Q: What does optB86b-vdW on r2SCAN geometries give for Cu replacing Nb in Nb4N3 (niobium nitride) [I4/mmm] (energetically preferred site among the inequivalent ones) (remark: not checked against measurements)?
A: The solution energy of Cu relative to bulk Cu and bulk Nb is 2.51 eV.

Q: What does transition-state theory on HSE06-D3(BJ)//r2SCAN+rVV10 (no better than guessing on published processes) give for the initial uptake of SiCl4 with no inhibitor on bare Si0.5Ge0.5(100), with buckled dimers (p(2×2)) versus amorphous SiO2 with 4.1 OH per nm² (precursor pressure at the surface 10 Pa) (remark: r2SCAN+rVV10 missed its lab check on sticking probabilities; first steps on ideal surfaces, not a film's selectivity; one patch of a glass that a learned potential made; the reference surface relaxed to a lower form; the slab has a lower form; this approach missed its lab check on selectivity; uptake on bare SiGe is rough)?
A: The log10 of the uptake rate on bare SiGe over that on SiO2 (400 °C) is 6.4 and the log10 of the uptake rate on bare SiGe over that on SiO2 (500 °C) is 5.5.